{"formula": "BaSrCaSnO", "sg": "Pmmm", "case": "3/3 superlattice", "xc": "DFT (r2SCAN)", "mean separation ⟨d⟩ between calcium and its 2 closest neighbors [Å]": 2.486}